Nb5MoSb2 (space group P42/nnm) by DFT (r2SCAN) => formation energy -0.3 eV per atom
CsCuSc2S4 (space group P2/m) by r2SCAN+rVV10 => volume 22 Å³ per atom
Ta10Se5S14 (space group R3) by r2SCAN+rVV10 (remark: the magnetic order is undecided) => largest atomic moment 0.12 μB, magnetisation 0.00 T, size of the spin polarisation at Fermi level 41 %, lead of parallel spins over the best other order 0.0 meV per magnetic atom
KRh6Ga4Te2 (space group P4/mmm) by r2SCAN+rVV10 => density 8.47 g/cm³, energy above competing phases 21 meV/atom, cohesive energy 4.75 eV/atom, states at Fermi level 0.53 per eV per atom
Sr14Ni7O27 (space group Immm) by r2SCAN+U => bulk modulus 113 GPa
CeHf3O8 (space group P1) by DFT (r2SCAN) => bulk modulus 211 GPa
Ti16N17 (space group I4/m), (001) surface by r2SCAN+rVV10 => surface energy 1.8 J/m²
BiGaS3 (space group P-3m1) by r2SCAN+rVV10 => formation energy -0.5 eV per atom
Li4Sr3Si2N6 (space group C2/m) by hybrid DFT (HSE06) => computed least direct gap 3.35 eV, computed band gap with spin-orbit coupling 3.10 eV
Ca2MnVO6 (space group P21/c) by DFT (r2SCAN) => bulk modulus 195 GPa
SbB3N3Cl3 (space group P21) by hybrid DFT (HSE06) => computed least direct gap 3.48 eV, computed band gap with spin-orbit coupling 3.33 eV
Ga6Se7 (space group P3m1) by r2SCAN+rVV10 => density 5.13 g/cm³, cohesive energy 3.49 eV/atom
TiAl2Ge (space group I4/mmm) by DFT (r2SCAN) => density 4.68 g/cm³, energy above competing phases 86 meV/atom, cohesive energy 4.26 eV/atom, states at Fermi level 0.49 per eV per atom
Sr4ON2 (space group P2/m) by DFT (r2SCAN) => computed band gap 0.0 eV
Ba21P4S14 (space group C2/m), spin-restricted by r2SCAN+rVV10 => formation energy -2.1 eV per atom
BiInSn6Te8 (space group Pm) by DFT (r2SCAN) => net magnetic moment 0.0 μB per atom
SbP8 (space group C2/m) by r2SCAN+rVV10 => computed band gap 0.0 eV
Li3Ni2Ga3 (space group R-3m) by DFT (r2SCAN) => bulk modulus 79 GPa
BiTe2 (space group P-3m1) by rev-vdW-DF2 => net magnetic moment 0.0 μB per atom
Sc18Sb4N17 (space group P-3m1) by r2SCAN+rVV10 => density 4.90 g/cm³, energy above competing phases 39 meV/atom, cohesive energy 6.31 eV/atom, states at Fermi level 0.11 per eV per atom
Ta2PdSe6 (space group Cc) by r2SCAN+rVV10 => barrier to sliding 0.72 meV/Å², barrier to sliding, at the harder gap if there are two 0.72 meV/Å²
Lu2AgO3(OH) (space group P21/m) by DFT (r2SCAN) => density 7.84 g/cm³, energy above competing phases 45 meV/atom, cohesive energy 5.73 eV/atom
YFe11Si (space group P4/nmm) by DFT (r2SCAN) => density 7.04 g/cm³, energy above competing phases 26 meV/atom, cohesive energy 4.74 eV/atom, states at Fermi level 0.80 per eV per atom
Ba2Pd3PtTl2In2 (space group P-4m2), (112) surface by RPBE (remark: on (112), C next to Pt, O to Ba, In and Pd) => energy of CO2's fragments side by side in RPBE 0.04 eV
Hf2TaC3 (space group P-3m1) by DFT (r2SCAN) => bulk modulus 277 GPa
Li3InV2O8 (space group R3), neutral O vacancy by DFT (r2SCAN) => change of the net moment by a vacancy 0.00 μB
Ba8ZrTi7O24 (space group I4mm) by G0W0 with spin-orbit coupling => computed band gap 3.6 eV
LaIr2Ga2 (space group P4/nmm) by DFT (r2SCAN) => volume 19 Å³ per atom
Bi6O8Se (space group P4/mmm) by r2SCAN+rVV10 => formation energy -1.2 eV per atom
LaCuOTe (space group P21/m) by DFT (r2SCAN) => volume 20 Å³ per atom
CsSr6N12 (space group I4/mmm) by r2SCAN+rVV10 => volume 17 Å³ per atom
Y4N2Te3 (space group P21/c) by hybrid DFT (HSE06) => computed least direct gap 2.43 eV, computed band gap with spin-orbit coupling 2.20 eV